Calculations on the aqueous equilibrium [RuI(H2O)5]²⁺ + I⁻ ⇌ [RuI2(H2O)4]⁺ + H2O with r2SCAN-D4/SMD//B3LYP-D4 with 12 explicit outer waters (remark: the same calculation in ωB97M-V/SMD missed its lab check; the method's mean absolute error on like measurements is 2.9 log units) yield a log10 of the complex formation constant at 25 °C of 2.4. Calculations on the displacement of 2 H2O from aqueous [Sn(C2O4)(H2O)2] by C2O4²⁻ to form [Sn(C2O4)2]²⁻ (ligand, in any protonation state: oxalate) with DLPNO-CCSD(T)/CBS//B3LYP-D4 plus ωB97M-V/SMD solvation with no outer waters (remark: the same calculation in ωB97M-V/SMD missed its lab check; the method's mean absolute error on like measurements is 9.5 log units) yield a log10 of the complex formation constant at 25 °C of 13.7. With r2SCAN-D4/SMD//B3LYP-D4 with 12 explicit outer waters, we obtain for the aqueous complexation reaction [Cu(C3H4N2)2(H2O)3]2+ + C3H4N2 = [Cu(C3H4N2)3(H2O)2]2+ + H2O (ligand, in any protonation state: imidazole) (remark: the same calculation in ωB97M-V/SMD missed its lab check; the method's mean absolute error on like measurements is 2.9 log units) a log10 of the complex formation constant at 25 °C of 3.6. Calculations on the formation of [V(NH2OH)(H2O)5]³⁺ from [V(H2O)6]³⁺ and NH2OH in water with loss of H2O (ligand, in any protonation state: hydroxylamine) with PBE0-D3(BJ)/SMD//B3LYP-D4 with 12 explicit outer waters (remark: the same calculation in ωB97M-V/SMD missed its lab check; the method's mean absolute error on like measurements is 3.3 log units) yield a log10 of the complex formation constant at 25 °C of 4.5.